optB86b-vdW on r²SCAN geometries run on MoSi2 (space group I4/mmm), Na migration by the interstitial mechanism (remark: not checked against measurements; may not be converged with the cell's size) finished: solution energy at the highest saddle (against bulk Na) = 9.13 eV